First-principles data

Holes in CaBeB2O5 (space group P21/c, No. 14) was studied in r²SCAN+SOC (remark: The holes are so heavy that they may hop rather than move in bands, which the calculation assumes), where its 900 K Seebeck coefficient when doped to 1e+18 carriers per cubic centimeter equals 855 μV/K, its 900 K Seebeck coefficient when doped to 1e+19 carriers per cubic centimeter equals 657 μV/K, its 900 K Seebeck coefficient when doped to 1e+20 carriers per cubic centimeter equals 458 μV/K and its 900 K Seebeck coefficient when doped to 1e+21 carriers per cubic centimeter equals 261 μV/K.
Within HSE06+SOC, electrons in YAP (yttrium orthoaluminate) is found to have a 900 K Seebeck coefficient when doped to 1e+18 carriers per cubic centimeter of -755 μV/K, a 900 K Seebeck coefficient when doped to 1e+19 carriers per cubic centimeter of -556 μV/K, a 900 K Seebeck coefficient when doped to 1e+20 carriers per cubic centimeter of -359 μV/K and a 900 K Seebeck coefficient when doped to 1e+21 carriers per cubic centimeter of -175 μV/K.
CoW2Cl10 (space group Cc, No. 9) was studied in r²SCAN+U+rVV10 and HSE06, where its electronic contribution to the dielectric constant equals 5.30, its ionic dielectric constant ε_ion equals 2.10, its refractive index n equals 2.30, its birefringence equals 0.925, its sub-bandgap reflectance equals 0.156 and its electronic polarisability equals 44.6 Å³ per formula unit.
Electrons in sylvanite AgAuTe4 was studied in r²SCAN+SOC (remark: The undoped crystal's own electrons and holes change the coefficient by 10 μV/K or more up to 10¹⁹ per cm³ at 300 K, up to 10²⁰ at 600 K and up to 10²⁰ at 900 K, and the second set's often at heavier doping and lower temperature too. Those values, of which some even have their sign reversed, hang on the overlap, and on giving electrons and holes the same relaxation time. r2SCAN can close a real gap. HSE06 gives these bands a gap of 0.05 eV), where its 900 K Seebeck coefficient when doped to 1e+18 carriers per cubic centimeter equals -10 μV/K, its 900 K Seebeck coefficient when doped to 1e+19 carriers per cubic centimeter equals -15 μV/K, its 900 K Seebeck coefficient when doped to 1e+20 carriers per cubic centimeter equals -62 μV/K and its 900 K Seebeck coefficient when doped to 1e+21 carriers per cubic centimeter equals -93 μV/K.
Ag4SnP10 (space group R3m) (at 300 K) was studied in r²SCAN, where its median free path of the heat carriers equals 53 nm, its median group speed of heat-conducting phonon modes equals 2.3 km s⁻¹ and its median phonon scattering time for heat-carrying modes equals 17 ps.
HfNI (space group R-3m) was studied in r²SCAN+rVV10, where its √⟨u²⟩ per Cartesian component for Hf at 0 K equals 0.028 Å, its √⟨u²⟩ per Cartesian component for N at 0 K equals 0.051 Å and its √⟨u²⟩ per Cartesian component for I at 0 K equals 0.037 Å.
Within r²SCAN+SOC, holes in SrYSi4N7 (space group P63mc, No. 186) is found to have a max. power factor/τ (T = 300 K) of 18 ×10¹⁰ W/(m K² s), a max. power factor/τ (T = 600 K) of 29 ×10¹⁰ W/(m K² s) and a max. power factor/τ (T = 900 K) of 36 ×10¹⁰ W/(m K² s).
Within r²SCAN+SOC, holes in CdSiN2 (space group Pna21, No. 33) is found to have a 300 K Seebeck coefficient when doped to 1e+18 carriers per cubic centimeter of 606 μV/K, a 300 K Seebeck coefficient when doped to 1e+19 carriers per cubic centimeter of 409 μV/K, a 300 K Seebeck coefficient when doped to 1e+20 carriers per cubic centimeter of 219 μV/K and a 300 K Seebeck coefficient when doped to 1e+21 carriers per cubic centimeter of 78 μV/K.